Computed values

crystal & space group & case & method & remark & computed energy gap [eV] & measured \\
\hline
Sc$_2$TiAs$_3$ & P$\bar{3}$m1 & - & r2SCAN meta-GGA & - & 0.00 & - \\
BaGe$_3$Te$_4$ & Pm & under biaxial strain of +1.5% in the (100) plane, other dimensions fixed & B3LYP & - & 1.44 & - \\
Rb$_6$O$_2$ClBr & Cmmm & at the lattice parameters of K$_6$O$_2$ClBr & DD-PBE0 & - & 3.22 & - \\
Sr2MnBr6 & R-3 & - & GW (G₀W₀@HSE06) & - & 5.78 & - \\
Ag$_2$ZnI$_4$ & Aem2 & - & r2SCAN50 & - & 5.02 & - \\
GeCl$_2$F$_3$I & Cmce & under an applied pressure of 0.5 GPa & HSE06+D3(BJ) & - & 3.20 & - \\
YIr$_2$In & P6$_3$/mmc & +4.5% uniaxial strain parallel to [1$\bar{1}$00] & r2SCAN meta-GGA & - & 0.00 & - \\
MoMnFeZn & F-43m & -3% biaxial strain in the (001) plane & MS2 & doubtful & 0.00 & - \\
Cd$_2$Mn$_2$SSe$_3$ & P1 & +2.4% uniaxial strain parallel to [001] & CAM-B3LYP & - & 4.91 & - \\
VCu$_3$ & Pmmn & - & MS2 & - & 0.00 & - \\
WPd$_3$Cu$_2$ & P4/mmm & - & HSE03 & - & 0.00 & - \\
AlGeTaO6 & P42nm & - & GW (G₀W₀@r2SCAN) & - & 3.94 & - \\
Ga$_4$BP$_5$ & R3m & under an applied pressure of 9 GPa & GGA-PBEsol & - & 0.66 & - \\
α-cristobalite SiO$_2$ & P4$_1$2$_1$2 & - & DFT-LDA & - & 5.38 & SiO2 (amorphous, fused silica): band gap 9.0 eV (298 K) \\
AgZnBi & C2/m & under biaxial strain of +2.4% in the (010) plane & HISS & - & 0.00 & - \\
KOsF6 & R-3 & - & HSE06 hybrid DFT & - & 3.56 & - \\